First-principles data

We ran DFT-HSE06 on a neutral zinc-on-cobalt antisite defect in YCo2Zn10 intermetallic (space group C2/m, no. 12) (cell size N_atoms = 26) and found that its average DOS within approximately ±0.4 eV of the Fermi level is 0.269 states/eV per atom, its spin polarization ratio near the Fermi energy is -8.80 %, its net spin magnetization integrated over the cell is 5.698 μB and its maximum spin magnetic moment on a single atom is 1.908 μB. We ran DFT-PBEsol on a niobium dopant on a zirconium site in Zr2Ag3 intermetallic (space group I4/mmm, no. 139) (site fraction 1/10) and found that its average DOS within approximately ±0.4 eV of the Fermi level is 0.572 states/eV per atom. We ran DFT-r2SCAN on a lithium dopant on a tin site in Cd2SnO4 (cadmium tin oxide) (space group Pbam, no. 55) (site fraction 1/4) and found that its unit cell dimension a is 5.574 Å, its b-axis length is 9.820 Å, its c is 3.188 Å, its ⟨d⟩ from the doped site to its 6 NNs is 2.148 Å and its volume change per atom is -1.755 %. When Zr2GaSeS3 (space group C2/m) is calculated with DFT-PBEsol, the calculated E_gap is 0.00 eV. When a (101) slab of RhLaAsF (space group P4/nmm, no. 129) (3.6 Å slab) is calculated with DFT-PBEsol, the γ_surf is 0.95 J/m². When a neutral cobalt-on-lanthanum antisite defect in LaCo intermetallic (space group P63/mmc, no. 194) (cell size N_atoms = 32) is calculated with SOGGA, the average DOS within approximately ±0.4 eV of the Fermi level is 0.921 states/eV per atom, the spin polarization ratio near the Fermi energy is -11.84 % and the maximum spin magnetic moment on a single atom is 1.488 μB. When RhCo5Ni4 intermetallic (space group P1, no. 1) is calculated with DFT-PBEsol, the average DOS within approximately ±0.4 eV of the Fermi level is 1.225 states/eV per atom, the spin polarization ratio near the Fermi energy is -50.27 % and the maximum spin magnetic moment on a single atom is 1.737 μB. When a cadmium dopant on an antimony site in HfPdSb (hafnium palladium antimonide) (space group Pnma, no. 62) (site fraction 1/8) is calculated with MACE-MPA-0 (machine-learned potential), the substitution energy E_sub is 0.77 eV. We ran DFT-HSE06 on NbWRh2Ni4 (space group Cmmm) and found that its atomic volume is 12.6 A^3/atom. When SnHfLi4Na4O8 (space group P-1, no. 2) is calculated with DFT-PBEsol (remark: doubtful: it relaxed to a cell whose proportions differ from the given one's by over 8%), the heat of formation is -2.11 eV/atom. When a neutral cobalt-on-platinum antisite defect in TiCo2Pt intermetallic (space group P4/mmm, no. 123) (cell size N_atoms = 32) is calculated with r2SCAN+rVV10, the average DOS within approximately ±0.4 eV of the Fermi level is 0.610 states/eV per atom, the spin polarization ratio near the Fermi energy is -81.34 %, the net spin magnetization integrated over the cell is 15.44 μB and the maximum spin magnetic moment on a single atom is 1.547 μB. We ran B1WC on Al4CdSb2As2Se (space group Pm, no. 6) and found that its optical absorption threshold at 10 per micron is 2.865 eV, its reflectance at 589 nm is 29.86 %, its refractive index n (λ = 589 nm) is 3.407, its extinction coefficient at 589 nm is 0.091, its refractive index n (λ = 193 nm) is 1.414 and its extinction coefficient at 193 nm is 2.666. When Au3CuNi2Pt6Co4 (space group P1, no. 1) is calculated with MACE-MPA-0 (machine-learned potential), the atomic volume is 14.3 A^3/atom. When Al5N2PSbAs (space group Cm, no. 8) is calculated with DFT-PBEsol, the heat of formation is -0.54 eV/atom. We ran AM05 on Zn substituting for Cu in Ba2CuO3 (space group Immm) (1 in 5) and found that its average DOS within approximately ±0.4 eV of the Fermi level is 0.139 states/eV per atom. We ran DFT-PBEsol on NbW2Mo3 (space group Cmmm) and found that its average DOS within approximately ±0.2 eV of the Fermi level is 0.480 states/eV per atom, its arithmetic mean of the Voigt and Reuss shear moduli is 126.4 GPa, its VRH-averaged elastic modulus E is 329.1 GPa, its Voigt-Reuss-Hill Poisson ratio ν_VRH is 0.302, its longitudinal wave speed cL in a polycrystal is 5.824 km/s and its isotropic aggregate VS is 3.101 km/s. We ran optB88-vdW on Cd substituting for Zn (next to 4 Hf, 4 Y and 3 Zn) in Y2Hf3Zn2 (space group R3m) (1 in 8) (remark: doubtful: it includes the strain energy of another functional's geometry) and found that its substitution energy E_sub is 0.43 eV. When Co substituting for Cu (12-fold site) in Cu7Al6 (space group R-3m) (1 in 28) is calculated with SOGGA, the average DOS within approximately ±0.4 eV of the Fermi level is 0.318 states/eV per atom. When an ultrathin sheet of Pt2HfS2Se4 (space group C2/m, no. 12) (2 layers thick) is calculated with HISS+SOC (remark: doubtful: the cells may differ in a second way, such as a distortion that only some of them made, so their differences needn't come from the stated change), the calculated E_gap is 1.81 eV. We ran DFT-PBEsol on a zinc dopant on a copper site in TiCo4Cu intermetallic (space group F-43m, no. 216) (site fraction 1/4) and found that its average DOS within approximately ±0.4 eV of the Fermi level is 1.218 states/eV per atom, its spin polarization ratio near the Fermi energy is -49.68 % and its maximum spin magnetic moment on a single atom is 1.079 μB. When a (10-10) slab of SrPtZn intermetallic (space group P-62m, no. 189) (12.5 Å slab) is calculated with DFT-r2SCAN, the average DOS within approximately ±0.2 eV of the Fermi level is 0.295 states/eV per atom. We ran optPBE-vdW on a (11-20) slab of Y4ZnC2Bi (space group P-6m2, no. 187) (9.1 Å slab) and found that its workfunction is 3.26 eV. When a neutral Rb vacancy in RbAsO2 (space group Pbcm) (32-atom cell) is calculated with DFT-r2SCAN, the net spin magnetization integrated over the cell is 1 μB and the maximum spin magnetic moment on a single atom is 0.176 μB. When a neutral antimony-on-germanium antisite defect in GeSb2Te4 (space group Pbam, no. 55) (28-atom cell, chemical potentials of the pure elements) is calculated with r2SCAN+rVV10, the defect formation energy is 0.22 eV.